B3LYP-D4/C-PCM run on second transition state for Sc–N bond cleavage in Sc(OH)2(H2O)-NHSc(OH)2(H2O) (ScN cluster model) by HCl in aqueous solution, 3 further explicit waters, etchant at 1 mol/L, its parts already together, a path on which the metal first binds the new group; at this point: Sc-N breaks and H transfer finished: Sc–N_LG distance (LG: leaving group) = 2.986 Å, modulus of the imaginary frequency ωi = 141 cm-1
ωB97X-D3(BJ) run on the gas-phase ligand exchange ScBr3 + SiH3N(CH3)2 → Sc(N(CH3)2)Br2 + SiH3Br finished: new Sc–N bond length in the first product = 1.93 Å, Mayer bond order (MBO) of the newly formed Sc–N bond in the first product = 1.09, q_Hirshfeld(Sc) in product 1 = 0.62 e, interatomic distance R(Si-Br) of the newly created bond in the second product = 2.21 Å, Mayer's bond order for the new silicon-bromine bond in the second-listed product = 1.13, Hirshfeld (stockholder) charge on the second product's Si atom = 0.31 e